Computed values

According to r²SCAN, Na2GaAlSi2O8 [P-4, #81] has a hydrostatic piezoelectric charge coefficient of 0.0 pC/N, a largest shear piezoelectric strain constant of 18.5 pC/N and a max. thickness-shear k² of 9.9 %.
At the r2SCAN+rVV10 level, Cs2AsCl5 [I4mm, #107] shows a hydrostatic piezoelectric charge coefficient of 0.9 pC/N, a minimum principal piezoelectric strain coefficient for a field along the polar axis of -1.7 pC/N, a largest shear piezoelectric strain constant of 8.5 pC/N and a max. thickness-shear k² of 1.0 %.
According to r2SCAN+rVV10, CsZn2Cl5 [P31m, #157] has a hydrostatic piezoelectric charge coefficient of 10.8 pC/N, a minimum principal piezoelectric strain coefficient for a field along the polar axis of -1.3 pC/N, a largest shear piezoelectric strain constant of 14.7 pC/N and a max. thickness-shear k² of 3.9 %.
According to r²SCAN, CuSCN [P63mc] has a hydrostatic piezoelectric charge coefficient of 0.9 pC/N, a minimum principal piezoelectric strain coefficient for a field along the polar axis of 0.2 pC/N, a largest shear piezoelectric strain constant of 2.9 pC/N and a max. thickness-shear k² of 0.2 %.
According to r²SCAN, Ba5O4(O2) [I4mm, #107] has a hydrostatic piezoelectric charge coefficient of 15.7 pC/N, a minimum principal piezoelectric strain coefficient for a field along the polar axis of -10.6 pC/N, a largest shear piezoelectric strain constant of 36.9 pC/N and a max. thickness-shear k² of 14.0 %.
At the r²SCAN level, Li3H2F [Cmc21, #36] shows a hydrostatic piezoelectric charge coefficient of 25.1 pC/N, a minimum principal piezoelectric strain coefficient for a field along the polar axis of -40.3 pC/N, a largest shear piezoelectric strain constant of 110.2 pC/N and a max. thickness-shear k² of 53.8 %.
At the r²SCAN level, Sm3AgSnS7 [P63, #173] shows a hydrostatic piezoelectric charge coefficient of 14.0 pC/N, a largest shear piezoelectric strain constant of 76.2 pC/N and a max. thickness-shear k² of 19.9 %.
According to r²SCAN, Na2Li4Br3Cl3 [Cm, #8] has a hydrostatic piezoelectric charge coefficient of 16.4 pC/N, a largest shear piezoelectric strain constant of 107.5 pC/N and a max. thickness-shear k² of 43.5 %.
According to r²SCAN, KIO3 (potassium iodate) [R3c, #161] has a hydrostatic piezoelectric charge coefficient of 47.5 pC/N, a largest shear piezoelectric strain constant of 66.4 pC/N and a max. thickness-shear k² of 20.3 %.
According to r²SCAN, NaSrBrCl2 [P63mc, #186] has a hydrostatic piezoelectric charge coefficient of 36.0 pC/N, a largest shear piezoelectric strain constant of 65.3 pC/N and a max. thickness-shear k² of 18.2 %.
At the r2SCAN+rVV10 level, Li2HgOCl2 [Cmc21] shows a hydrostatic piezoelectric charge coefficient of 13.3 pC/N, a minimum principal piezoelectric strain coefficient for a field along the polar axis of -14.9 pC/N, a largest shear piezoelectric strain constant of 29.7 pC/N and a max. thickness-shear k² of 10.8 %.
At the r2SCAN+rVV10 level, LiGaCl4 (lithium tetrachlorogallate) [I-4, #82] shows a hydrostatic piezoelectric charge coefficient of 0.0 pC/N, a largest shear piezoelectric strain constant of 30.0 pC/N and a max. thickness-shear k² of 4.9 %.
According to r²SCAN, Li2PO2N [Cmc21] has a hydrostatic piezoelectric charge coefficient of 0.4 pC/N, a minimum principal piezoelectric strain coefficient for a field along the polar axis of -3.2 pC/N, a largest shear piezoelectric strain constant of 6.6 pC/N and a max. thickness-shear k² of 5.0 %.
According to r²SCAN, NaMgCoH6 [F-43m, #216] has a hydrostatic piezoelectric charge coefficient of 0.0 pC/N, a largest shear piezoelectric strain constant of 1.0 pC/N and a max. thickness-shear k² of 0.0 %.
At the r2SCAN+rVV10 level, BaMgSe2 [Cmc21, #36] shows a hydrostatic piezoelectric charge coefficient of 10.9 pC/N, a minimum principal piezoelectric strain coefficient for a field along the polar axis of -48.3 pC/N, a largest shear piezoelectric strain constant of 98.8 pC/N and a max. thickness-shear k² of 39.0 %.
According to r2SCAN+rVV10, Na2GeBr4 [Fmm2] has a hydrostatic piezoelectric charge coefficient of 10.0 pC/N, a minimum principal piezoelectric strain coefficient for a field along the polar axis of 0.2 pC/N, a largest shear piezoelectric strain constant of 15.9 pC/N and a max. thickness-shear k² of 5.6 %.
According to r²SCAN, SrAlSiH [P3m1] has a hydrostatic piezoelectric charge coefficient of 8.1 pC/N, a minimum principal piezoelectric strain coefficient for a field along the polar axis of -0.4 pC/N, a largest shear piezoelectric strain constant of 8.7 pC/N and a max. thickness-shear k² of 2.3 %.
At the r²SCAN level, BaNdO(BO3) [R32, #155] shows a hydrostatic piezoelectric charge coefficient of 0.0 pC/N, a largest shear piezoelectric strain constant of 33.7 pC/N and a max. thickness-shear k² of 17.6 %.
According to r2SCAN+rVV10, CaGeP2S6 [Pc, #7] has a hydrostatic piezoelectric charge coefficient of 14.5 pC/N, a largest shear piezoelectric strain constant of 20.2 pC/N and a max. thickness-shear k² of 5.2 %.
At the r²SCAN level, Li3NbO4 [Pmn21] shows a hydrostatic piezoelectric charge coefficient of 14.2 pC/N, a minimum principal piezoelectric strain coefficient for a field along the polar axis of -14.8 pC/N, a largest shear piezoelectric strain constant of 45.6 pC/N and a max. thickness-shear k² of 32.1 %.
At the r²SCAN level, KLaSiS4 [P21, #4] shows a hydrostatic piezoelectric charge coefficient of 13.8 pC/N, a minimum principal piezoelectric strain coefficient for a field along the polar axis of -6.5 pC/N, a largest shear piezoelectric strain constant of 21.2 pC/N and a max. thickness-shear k² of 4.4 %.
According to r²SCAN, PbBi2O3(TeO3) [Cmc21, #36] has a hydrostatic piezoelectric charge coefficient of 3.5 pC/N, a minimum principal piezoelectric strain coefficient for a field along the polar axis of -3.2 pC/N, a largest shear piezoelectric strain constant of 81.9 pC/N and a max. thickness-shear k² of 22.7 %.
According to r²SCAN, CsLi4Cl5 [Amm2, #38] has a hydrostatic piezoelectric charge coefficient of 6.1 pC/N, a minimum principal piezoelectric strain coefficient for a field along the polar axis of -14.2 pC/N, a largest shear piezoelectric strain constant of 39.0 pC/N and a max. thickness-shear k² of 18.2 %.
According to r²SCAN, Li2GeO3 (lithium metagermanate) [Cmc21, #36] has a hydrostatic piezoelectric charge coefficient of 1.3 pC/N, a minimum principal piezoelectric strain coefficient for a field along the polar axis of -5.7 pC/N, a largest shear piezoelectric strain constant of 13.7 pC/N and a max. thickness-shear k² of 11.5 %.